Computed values

DFT-r2SCAN run on Sr2NiRh3Ga4 (space group P-4m2) finished: Ni NQCC (absolute value) = 2.07 MHz, highest nuclear quadrupole resonance frequency of nickel = 1.04 MHz
DFT-r2SCAN run on La2CuGa3Al4 (space group P-4m2) finished: La 5d partial density of states at the Fermi level per eV per La atom = 0.35, La 4f partial density of states at the Fermi level per eV per La atom = 0.085, Cu 3d partial density of states at the Fermi level per eV per Cu atom = 0.043, Ga 4s partial density of states at the Fermi level per eV per Ga atom = 0.031, Ga 4p partial density of states at the Fermi level per eV per Ga atom = 0.18, Al 3p partial density of states at the Fermi level per eV per Al atom = 0.11
DFT-r2SCAN run on Ca2CoIr3Ga4 (space group P-4m2) finished: plasma frequency = 2.95 eV, square root of the mean-square Fermi velocity = 3.52 ×10⁵ m/s, ρλ = 21.6 ×10⁻¹⁶ Ω m², minimum plasma frequency = 1.99 eV, Drude plasma energy (maximum over directions) = 3.32 eV, resistivity–mean free path product along the best axis = 17.3 ×10⁻¹⁶ Ω m²
DFT-r2SCAN run on Rb2ZrTe3O12 (space group R-3m) finished: density of states effective mass for electrons = 0.48 m_0, effective density of states in the conduction band at room temperature = 8.5e+18 per cm³, spacing of the two lowest CBs = 2.85 eV, valence-band hole effective mass = 2.9 m_0, hole density-of-states effective mass = 8.2 m_0, N_v at room temperature = 5.9e+20 per cm³